Calculated properties

K4V7CuAs8 (space group C2) by DFT (r2SCAN) -> ρ<sub>calc</sub> 4.24 g/cm^3, E<sub>hull</sub> (compound itself excluded from the hull) 64 meV per atom, crystal binding energy relative to isolated atoms 3.71 eV atom⁻¹, Fermi-level density of states 0.23 per eV per atom